First-principles data

crystal	symmetry	case	functional	ionization energy [eV]
BiSbTe3	R-3m	two-dimensional crystal, 2 layers thick	PBE+D3(BJ)	4.79